Calculated properties

We ran DD-PBE0 + transition-state theory with r2SCAN prefactors on a doubly H-occupied O vacancy in amorphous indium zinc oxide (In/Zn = 1/2) (mean over sites) (remark: a learned potential made the glass; not checked against measurements; a larger cell would probably lower r2SCAN's barrier at some sites) and found that its log10 of the lowest-barrier hop rate per second, two H on metals → H2, charge 0, 100 °C is -2.4, its log10 of the lowest-barrier hop rate per second, two H on metals → H2, charge 0, 250 °C is 2.0 and its log10 of the lowest-barrier hop rate per second, two H on metals → H2, charge 0, 400 °C is 4.6.
We ran HISS + transition-state theory with r2SCAN prefactors on an interstitial H2 molecule in amorphous Ga-Zn oxide (Ga:Zn = 1:1) (mean over sites beside voids) (remark: a learned potential made the glass; not checked against measurements) and found that its log10 of the lowest-barrier hop rate per second for H2 migration, charge 0, at 100 °C is 1.4, its log10 of the lowest-barrier hop rate per second for H2 migration, charge 0, at 250 °C is 4.4 and its log10 of the lowest-barrier hop rate per second for H2 migration, charge 0, at 400 °C is 6.1.
When V_O in a-In-Ga-Zn-O (In:Ga:Zn = 5:1:6) (mean over sites) is calculated with DD-PBE0 + transition-state theory with r2SCAN prefactors (remark: a learned potential made the glass; not checked against measurements; only 10 of 28 sites gave a value; in r2SCAN it would probably ionise first at most sites; a larger cell would probably lower r2SCAN's barrier at most sites), the common logarithm of the vacancy jump frequency in s⁻¹ over the lowest barrier, charge state 0, at 100 °C is -11.5, the common logarithm of the vacancy jump frequency in s⁻¹ over the lowest barrier, charge state 0, at 250 °C is -4.2 and the common logarithm of the vacancy jump frequency in s⁻¹ over the lowest barrier, charge state 0, at 400 °C is -0.2.
When an O vacancy in amorphous Ga-Zn oxide (Ga:Zn = 2:1) (mean over sites) is calculated with HSE06 (relaxed in HSE06) + transition-state theory with r2SCAN prefactors (remark: a learned potential made the glass; not checked against measurements; in r2SCAN it would probably ionise first at most sites; a larger cell would probably lower r2SCAN's barrier at some sites), the common logarithm of the vacancy jump frequency in s⁻¹ over the lowest barrier, charge state 0, at 100 °C is -10.6, the common logarithm of the vacancy jump frequency in s⁻¹ over the lowest barrier, charge state 0, at 250 °C is -3.6 and the common logarithm of the vacancy jump frequency in s⁻¹ over the lowest barrier, charge state 0, at 400 °C is 0.3.
We ran r2SCAN + transition-state theory on a-In-Ga-Zn-O (In:Ga:Zn = 1:1:2) containing an H_i defect (mean over sites) (remark: a learned potential made the glass; not checked against measurements; in r2SCAN it would probably ionise first at some sites) and found that its log10 rate constant (s⁻¹) at 100 °C for M–H → M′–H transfer over the lowest barrier, q = -1 is 3.0, its log10 rate constant (s⁻¹) at 250 °C for M–H → M′–H transfer over the lowest barrier, q = -1 is 5.9 and its log10 rate constant (s⁻¹) at 400 °C for M–H → M′–H transfer over the lowest barrier, q = -1 is 7.5.
When an O vacancy holding one H in amorphous Ga-Zn oxide (Ga:Zn = 1:2) (mean over sites) is calculated with r2SCAN + transition-state theory (remark: a learned potential made the glass; not checked against measurements), the log10 rate constant (s⁻¹) at 100 °C for transfer of H from metal to oxygen forming OH, lowest-barrier path, charge state +1 is -2.5, the log10 rate constant (s⁻¹) at 250 °C for transfer of H from metal to oxygen forming OH, lowest-barrier path, charge state +1 is 1.9 and the log10 rate constant (s⁻¹) at 400 °C for transfer of H from metal to oxygen forming OH, lowest-barrier path, charge state +1 is 4.5.
We ran HSE06 (relaxed in HSE06) + transition-state theory with r2SCAN prefactors on an interstitial H2 molecule in amorphous In-Ga oxide (In:Ga = 3:1) (mean over sites beside voids) (remark: a learned potential made the glass; not checked against measurements) and found that its decimal logarithm of the per-second rate of the lowest-barrier step from H2 to a metal-bonded H plus a hydroxyl group at 100 °C, charge 0 is 5.4, its decimal logarithm of the per-second rate of the lowest-barrier step from H2 to a metal-bonded H plus a hydroxyl group at 250 °C, charge 0 is 7.4 and its decimal logarithm of the per-second rate of the lowest-barrier step from H2 to a metal-bonded H plus a hydroxyl group at 400 °C, charge 0 is 8.5.
We ran HISS + transition-state theory with r2SCAN prefactors on single hydrogen atom at an oxygen vacancy site in amorphous In-Ga-Zn oxide, cation ratio In:Ga:Zn = 10:1:1 (mean over sites) (remark: a learned potential made the glass; not checked against measurements; in r2SCAN it would probably ionise first at some sites) and found that its log10 rate constant (s⁻¹) at 100 °C for M–H → M′–H transfer over the lowest barrier, q = +1 is -9.9, its log10 rate constant (s⁻¹) at 250 °C for M–H → M′–H transfer over the lowest barrier, q = +1 is -3.2 and its log10 rate constant (s⁻¹) at 400 °C for M–H → M′–H transfer over the lowest barrier, q = +1 is 0.5.
When interstitial H in amorphous In-Ga-Zn oxide (In:Ga:Zn = 4:2:3) (mean over sites) is calculated with r2SCAN + transition-state theory (remark: a learned potential made the glass; not checked against measurements), the log10 of the proton hop rate (s⁻¹) to another O, lowest-barrier hop, charge state +1, 100 °C is 5.4, the log10 of the proton hop rate (s⁻¹) to another O, lowest-barrier hop, charge state +1, 250 °C is 7.6 and the log10 of the proton hop rate (s⁻¹) to another O, lowest-barrier hop, charge state +1, 400 °C is 8.8.
We ran HSE06 (relaxed in HSE06) + transition-state theory with r2SCAN prefactors on single hydrogen atom at an oxygen vacancy site in amorphous In-Ga-Zn oxide, cation ratio In:Ga:Zn = 2:1:3 (mean over sites) (remark: a learned potential made the glass; not checked against measurements; in r2SCAN it would probably ionise first at some sites) and found that its log10 rate constant (s⁻¹) at 100 °C for M–H → M′–H transfer over the lowest barrier, q = +1 is -10.3, its log10 rate constant (s⁻¹) at 250 °C for M–H → M′–H transfer over the lowest barrier, q = +1 is -3.6 and its log10 rate constant (s⁻¹) at 400 °C for M–H → M′–H transfer over the lowest barrier, q = +1 is 0.2.
We ran DD-PBE0 + transition-state theory with r2SCAN prefactors on an O vacancy occupied by two H atoms in amorphous InGaZnO4 with a cooling rate of 270 K ps⁻¹ (mean over sites) (remark: a learned potential made the glass; not checked against measurements) and found that its common logarithm of the lowest-barrier rate per second for one of two metal-bound H moving to form a hydroxyl, the other H staying on metal, q = 0, 100 °C is -3.9, its common logarithm of the lowest-barrier rate per second for one of two metal-bound H moving to form a hydroxyl, the other H staying on metal, q = 0, 250 °C is 1.0 and its common logarithm of the lowest-barrier rate per second for one of two metal-bound H moving to form a hydroxyl, the other H staying on metal, q = 0, 400 °C is 3.8.
We ran DD-PBE0 + transition-state theory with r2SCAN prefactors on interstitial H in amorphous In-Ga-Zn oxide (In:Ga:Zn = 1:3:2) (mean over sites) (remark: a learned potential made the glass; not checked against measurements) and found that its log10 of the proton hop rate (s⁻¹) to another O, lowest-barrier hop, charge state +1, 100 °C is 4.5, its log10 of the proton hop rate (s⁻¹) to another O, lowest-barrier hop, charge state +1, 250 °C is 6.9 and its log10 of the proton hop rate (s⁻¹) to another O, lowest-barrier hop, charge state +1, 400 °C is 8.2.
When an interstitial H2 molecule in amorphous In-Ga-Zn oxide (In:Ga:Zn = 5:1:3) (mean over sites beside voids) is calculated with HSE06 + transition-state theory with r2SCAN prefactors (remark: a learned potential made the glass; not checked against measurements), the decimal logarithm of the per-second rate of the lowest-barrier step from H2 to a metal-bonded H plus a hydroxyl group at 100 °C, charge 0 is 7.4, the decimal logarithm of the per-second rate of the lowest-barrier step from H2 to a metal-bonded H plus a hydroxyl group at 250 °C, charge 0 is 8.8 and the decimal logarithm of the per-second rate of the lowest-barrier step from H2 to a metal-bonded H plus a hydroxyl group at 400 °C, charge 0 is 9.5.
We ran HISS + transition-state theory with r2SCAN prefactors on interstitial H2 in amorphous In-Ga-O (In:Ga = 1:5) (mean over sites beside voids) (remark: a learned potential made the glass; not checked against measurements) and found that its log10 of the lowest-barrier hop rate per second for H2 migration, charge 0, at 100 °C is -1.3, its log10 of the lowest-barrier hop rate per second for H2 migration, charge 0, at 250 °C is 2.6 and its log10 of the lowest-barrier hop rate per second for H2 migration, charge 0, at 400 °C is 4.7.
When interstitial H in amorphous In-Ga-Zn oxide (In:Ga:Zn = 1:1:4) (mean over sites) is calculated with DD-PBE0 + transition-state theory with r2SCAN prefactors (remark: a learned potential made the glass; not checked against measurements; only 11 of 24 sites gave a value; in r2SCAN it would probably ionise first at some sites; a larger cell would probably lower r2SCAN's barrier at most sites), the log10 rate constant (s⁻¹) at 100 °C for transfer of H from metal to oxygen forming OH, lowest-barrier path, charge state -1 is -1.9, the log10 rate constant (s⁻¹) at 250 °C for transfer of H from metal to oxygen forming OH, lowest-barrier path, charge state -1 is 2.5 and the log10 rate constant (s⁻¹) at 400 °C for transfer of H from metal to oxygen forming OH, lowest-barrier path, charge state -1 is 4.9.
When hydrogen interstitial in a-Ga2O3 (mean over sites) is calculated with DD-PBE0 + transition-state theory with r2SCAN prefactors (remark: a learned potential made the glass; not checked against measurements), the log10 rate constant (s⁻¹) at 100 °C for transfer of H from metal to oxygen forming OH, lowest-barrier path, charge state -1 is -4.9, the log10 rate constant (s⁻¹) at 250 °C for transfer of H from metal to oxygen forming OH, lowest-barrier path, charge state -1 is 0.3 and the log10 rate constant (s⁻¹) at 400 °C for transfer of H from metal to oxygen forming OH, lowest-barrier path, charge state -1 is 3.3.
We ran r2SCAN + transition-state theory on interstitial H2 in amorphous In-Ga-O (In:Ga = 1:2) (mean over sites beside voids) (remark: a learned potential made the glass; not checked against measurements) and found that its decimal logarithm of the per-second rate of the lowest-barrier step from H2 to a metal-bonded H plus a hydroxyl group at 100 °C, charge 0 is 3.9, its decimal logarithm of the per-second rate of the lowest-barrier step from H2 to a metal-bonded H plus a hydroxyl group at 250 °C, charge 0 is 6.3 and its decimal logarithm of the per-second rate of the lowest-barrier step from H2 to a metal-bonded H plus a hydroxyl group at 400 °C, charge 0 is 7.6.
When a-In-Ga-Zn-O (In:Ga:Zn = 3:1:1) containing an H_i defect (mean over sites) is calculated with HSE06 + transition-state theory with r2SCAN prefactors (remark: a learned potential made the glass; not checked against measurements; only 6 of 32 sites gave a value; a larger cell would probably lower r2SCAN's barrier at most sites), the log10 rate constant (s⁻¹) at 100 °C for transfer of H from metal to oxygen forming OH, lowest-barrier path, charge state -1 is 4.0, the log10 rate constant (s⁻¹) at 250 °C for transfer of H from metal to oxygen forming OH, lowest-barrier path, charge state -1 is 6.6 and the log10 rate constant (s⁻¹) at 400 °C for transfer of H from metal to oxygen forming OH, lowest-barrier path, charge state -1 is 8.1.
We ran DD-PBE0 + transition-state theory with r2SCAN prefactors on an O vacancy holding two H in amorphous In-Ga-Zn oxide (In:Ga:Zn = 1:4:1) (mean over sites) (remark: a learned potential made the glass; not checked against measurements) and found that its log10 of the lowest-barrier hop rate per second, two H on metals → H2, charge 0, 100 °C is -6.7, its log10 of the lowest-barrier hop rate per second, two H on metals → H2, charge 0, 250 °C is -1.0 and its log10 of the lowest-barrier hop rate per second, two H on metals → H2, charge 0, 400 °C is 2.3.
When (H2)_i in amorphous In–Ga–Zn–O (In:Ga:Zn = 1:2:1) (mean over sites beside voids) is calculated with r2SCAN + transition-state theory (remark: a learned potential made the glass; not checked against measurements), the log10 of the lowest-barrier hop rate per second for H2 migration, charge 0, at 100 °C is -1.0, the log10 of the lowest-barrier hop rate per second for H2 migration, charge 0, at 250 °C is 2.8 and the log10 of the lowest-barrier hop rate per second for H2 migration, charge 0, at 400 °C is 4.9.
When single hydrogen atom at an oxygen vacancy site in amorphous In-Sn-Zn oxide, cation ratio In:Sn:Zn = 3:1:2 (mean over sites) is calculated with HISS + transition-state theory with r2SCAN prefactors (remark: a learned potential made the glass; not checked against measurements; in r2SCAN it would probably ionise first at some sites), the log10 rate constant (s⁻¹) at 100 °C for transfer of H from metal to oxygen forming OH, lowest-barrier path, charge state +1 is -4.1, the log10 rate constant (s⁻¹) at 250 °C for transfer of H from metal to oxygen forming OH, lowest-barrier path, charge state +1 is 0.8 and the log10 rate constant (s⁻¹) at 400 °C for transfer of H from metal to oxygen forming OH, lowest-barrier path, charge state +1 is 3.6.
When an interstitial H2 molecule in amorphous In-Ga-Zn oxide (In:Ga:Zn = 2:2:1) (mean over sites beside voids) is calculated with HSE06 + transition-state theory with r2SCAN prefactors (remark: a learned potential made the glass; not checked against measurements), the log10 of the lowest-barrier hop rate per second for H2 migration, charge 0, at 100 °C is 2.6, the log10 of the lowest-barrier hop rate per second for H2 migration, charge 0, at 250 °C is 5.5 and the log10 of the lowest-barrier hop rate per second for H2 migration, charge 0, at 400 °C is 7.0.
We ran HISS + transition-state theory with r2SCAN prefactors on single hydrogen atom at an oxygen vacancy site in amorphous In-Ga-Zn oxide, cation ratio In:Ga:Zn = 2:3:1 (mean over sites) (remark: a learned potential made the glass; not checked against measurements; in r2SCAN it would probably ionise first at some sites) and found that its log10 rate constant (s⁻¹) at 100 °C for transfer of H from metal to oxygen forming OH, lowest-barrier path, charge state +1 is -6.2, its log10 rate constant (s⁻¹) at 250 °C for transfer of H from metal to oxygen forming OH, lowest-barrier path, charge state +1 is -0.7 and its log10 rate constant (s⁻¹) at 400 °C for transfer of H from metal to oxygen forming OH, lowest-barrier path, charge state +1 is 2.4.
When interstitial H2 in amorphous In-Ga-O (In:Ga = 1:1) (mean over sites beside voids) is calculated with HSE06 (relaxed in HSE06) + transition-state theory with r2SCAN prefactors (remark: a learned potential made the glass; not checked against measurements), the log10 of the lowest-barrier hop rate per second for H2 migration, charge 0, at 100 °C is -0.6, the log10 of the lowest-barrier hop rate per second for H2 migration, charge 0, at 250 °C is 3.1 and the log10 of the lowest-barrier hop rate per second for H2 migration, charge 0, at 400 °C is 5.1.